DFT results

Within ωB97M-V/SMD//B3LYP-D4 with 12 explicit outer waters plus a DLPNO-CCSD(T) correction found without them, the aqueous equilibrium [NbO(C2O4)(OH)(H2O)2] ⇌ [NbO(C2O4)(OH)2(H2O)]⁻ + H⁺ (ligand, in any protonation state: oxalate) (remark: the same calculation in ωB97M-V/SMD missed its lab check; the method's mean absolute error on like measurements is 1.9 log units) is found to have an acid dissociation exponent at 25 °C of 1.4.
the acid dissociation [Ru(H2O)6]²⁺ ⇌ [Ru(OH)(H2O)5]⁺ + H⁺ in water was studied in LC-ωPBE-D3(BJ)/SMD//B3LYP-D4 with no outer waters and a literature proton hydration energy (remark: the same calculation in ωB97M-V/SMD missed its lab check; the method's mean absolute error on like measurements is 4.1 log units), where its acid dissociation exponent at 25 °C equals 11.6.
Within r²SCAN-D4/SMD//B3LYP-D4 with 12 explicit outer waters, the ionization of the monoanion [NbOCl(OH)3(H2O)]⁻ to the dianion [NbOCl(OH)4]²⁻ and H⁺ in aqueous media (remark: the same calculation in ωB97M-V/SMD missed its lab check; the method's mean absolute error on like measurements is 2.6 log units; a species often fell apart among outer waters) is found to have an acid dissociation exponent at 25 °C of 7.0.
the dissociation equilibrium [Bi(H2O2)(OH)(H2O)4]²⁺ ⇄ H⁺ + [Bi(HO2)(OH)(H2O)3]⁺ + H2O in aqueous medium (ligand, in any protonation state: peroxide) was studied in r²SCAN-D4/SMD//B3LYP-D4 with no outer waters and a literature proton hydration energy (remark: the same calculation in ωB97M-V/SMD missed its lab check; the method's mean absolute error on like measurements is 4.0 log units), where its acid dissociation exponent at 25 °C equals -1.8.